compound, system, theory, remark, result
clean NiSi(010) slab (Miller indices referred to the Pnma cell with b shortest), "surface Ni atom (bonded to 4 Si, and to Cl of the adsorbate; 0.2 Å above the adsorbate-free surface's top heavy atom) beside reacted WCl6 (split into Cl4W (on Ni and Si) and 2 × Cl (on Si)), at a coverage of 0.89/nm²", RPBE ΔSCF on r²SCAN+rVV10 geometries, "its lab check passed, but had no case like this; the thin slab distorts; the surface is metastable, as it has a lower form; its calibration, in a metal, may not carry over; other products may be lower", nickel 2p3/2 electron binding energy below the Fermi level after calibration against a single experimental peak 852.86 eV
bare NiAl(110), "surface Ni atom (bonded to H, 6 Al and 4 Ni, and to Si of the adsorbate; 0.1 Å above the adsorbate-free surface's top heavy atom; one of 2 alike) beside intact adsorbed SiH2Cl2, coverage 1.08 per nm²", r²SCAN ΔSCF on r²SCAN+rVV10 geometries, "its lab check passed, but had no case like this; partly dissociated, with a bond stretched by over 18%", nickel 2p3/2 electron binding energy below the Fermi level after calibration against a single experimental peak 853.43 eV; XPS chemical shift of Ni 2p3/2 from the substrate component 0.56 eV; ΔBE_initial(Ni 2p3/2) vs. substrate peak 0.62 eV; Ni 2p3/2 core-level shift from the substrate line (final-state part only) -0.06 eV